Cs2HBr in R-3m by r²SCAN+rVV10 => formation energy per atom -1.14 eV atom⁻¹
barium monoferrite (BaFe2O4) in Pmna, No. 53 by r²SCAN+U => density ρ 4.80 g/cm³ [measured: BaFe2O4 (hexagonal, P63/mmc): density 4.78 g/cm³ (298 K, X-ray)]
InOsTcO6 in P-421m by r²SCAN => magnetization M 0.00 Bohr magnetons per atom
Ag2 Ba1 C4 N4 in I4/mmm, No. 139, compare: mixture by RPBE => volume V from the Hammer–Hansen–Nørskov functional (RPBE) 23.45 A^3/atom, ΔEf (RPBE) -0.008 eV atom⁻¹
Mn2 P2 U1 in Pnma, No. 62 by GGA-PBE => maximum local moment m_max 1.71 Bohr magnetons, magnetic polarization J 0.00 T, absolute value of the spin polarization at EF 0.0 %, energy of the lowest non-ferromagnetic order relative to the ferromagnetic state -31 meV per magnetic atom
N2 Sc1 V1 in P63/mmc, No. 194 by HSE => computed direct band gap 0.58 eV
BaGa2Ge2 in P-3m1 by r²SCAN => V/N 24.9 A^3/atom
Au1 Mn8 Pd1 in P4/mmm, No. 123 by r²SCAN => formation energy per atom -0.19 eV atom⁻¹
Sr4NiCo2O9 in Imm2 by r²SCAN => formation energy per atom -2.17 eV atom⁻¹
Cs2 Fe2 O3 Se1 in R32, No. 155 by r²SCAN => density ρ 4.59 g/cm³, energy relative to the most stable decomposition products 10 meV atom⁻¹, cohesive energy (E_coh) 4.29 eV atom⁻¹
Li2 Mn1 P2 Rh1 in P4/nmm, No. 129 by r²SCAN => maximum local moment m_max 3.54 Bohr magnetons, magnetic polarization J 0.00 T, absolute value of the spin polarization at EF 0.0 %, energy of the lowest non-ferromagnetic order relative to the ferromagnetic state -469.5 meV per magnetic atom
K4CrSe2Cl3 in R-3m by r²SCAN+rVV10 => density ρ 2.97 g/cm³, energy relative to the most stable decomposition products 46 meV atom⁻¹, cohesive energy (E_coh) 3.46 eV atom⁻¹
In2 Pt1 Th1 in Cmcm, No. 63 by r²SCAN => density ρ 11.84 g/cm³, cohesive energy (E_coh) 4.87 eV atom⁻¹, D(EF) 0.27 per eV per atom
iron dioxide (FeO2) in Pca21, No. 29 by r²SCAN+U => formation energy per atom -1.08 eV atom⁻¹
BaLaCuS3 in Cmcm by r²SCAN+rVV10 => compression modulus 54 GPa
K4MgSb2 in R-3m by HSE => V/N 46.0 A^3/atom
Co3 O7 P1 in R3m, No. 160 by r²SCAN+U => V/N 11.1 A^3/atom
lithium aluminide (LiAl) in P63/mmc, No. 194 by GGA-PBE => formation energy per atom -0.09 eV atom⁻¹ [measured: LiAl (Fd-3m): formation enthalpy -13 kcal/mol (298 K)]
Cl2 O1 Zr1 in P63/mmc, No. 194 by r²SCAN+rVV10 => formation energy per atom -2.69 eV atom⁻¹ [measured: Cl2 O1 Zr1 (phase not stated): formation enthalpy -1083 kJ/mol]
Au2 Li1 Pd1 Sn4 in P63mc, No. 186 by r²SCAN => computed energy gap 0.00 eV
KCuCl3 in C2/m by HSE => formation energy per atom -1.23 eV atom⁻¹ [measured: KCuCl3 (P21/c): formation enthalpy -667 kJ/mol (single crystal, 298.15 K)]
K4CaU3O12 in Im-3m by r²SCAN => formation energy per atom -3.06 eV atom⁻¹
K2UCmO6 in I4/mmm, No. 139 by r²SCAN+U (remark: the magnetic order is undecided) => maximum local moment m_max 5.43 Bohr magnetons, magnetic polarization J 0.00 T, energy of the lowest non-ferromagnetic order relative to the ferromagnetic state 0.0 meV per magnetic atom
silver aluminate (AgAlO2) in I-42d, No. 122 by GGA-PBE => magnetization M 0.00 Bohr magnetons per atom
Bi3 Co1 Ni2 Sc3 in Imm2, No. 44 by r²SCAN => formation energy per atom -0.58 eV atom⁻¹
Al1 Ni1 Rh3 Si3 in R3, No. 146 by r²SCAN => computed energy gap 0.00 eV
Cl1 Er1 S1 in Pmmn, No. 59 by GGA-PBE => V/N 30.3 A^3/atom
orthorhombic CaTiO3 in Pnma by r²SCAN => magnetization M 0.00 Bohr magnetons per atom
Ca4BiO(BO3)3 in Cm by r²SCAN => mean Li half-cell voltage on discharge to 1.5 V 2.17 V, Li storage capacity down to 1.5 V 143 mAh/g, relative volume change upon reaction with lithium down to 1.5 V 9 %
As2 Ba1 in Pc, No. 7 by r²SCAN => magnetization M 0.00 Bohr magnetons per atom
B3 Re6 W1 in P63mc, No. 186 by r²SCAN => compression modulus 378 GPa
sodium chromium disulfide (NaCrS2) in Fd-3m, No. 227 by r²SCAN+rVV10 => formation energy per atom -1.25 eV atom⁻¹